* ScBiSe3 [P21/m]: r2SCAN+rVV10 volumetric mass density 5.86 g/cc, formation energy with respect to competing phases 17 meV per atom, cohesion energy 4.16 eV atom⁻¹
* theta-Al2O3 [C2/m]: HSE06 calculated energy band gap 6.57 eV [expt.: band gap 7.4 eV (θ)]
* CoMn4Ge [P42/mmc]: r2SCAN volumetric mass density 7.11 g/cc, formation energy with respect to competing phases 50 meV per atom, cohesion energy 3.74 eV atom⁻¹, total density of states (TDOS) at EF 0.48 per eV per atom
* Be3LiBO5 [P21], ion: Li, by: vacancy, directions: 1: r2SCAN (on a learned potential's structures, which DFT didn't relax again where its forces were small, with any size correction from that potential's own relaxations) Em(V_Li) along the lowest-barrier path 2.23 eV
* Hf2ON2 [C2/c]: HSE06 E_f -2.25 eV atom⁻¹
* CoBi2O5 [P21]: r2SCAN+U+rVV10 calculated smallest valence-to-conduction band separation at the same k-point 0.99 eV
* ZrSrNSF [Amm2]: r2SCAN volume 18.5 A^3/atom
* IrPt2CoTe6 [R3m]: r2SCAN+rVV10 net spin moment 0.00 μB per atom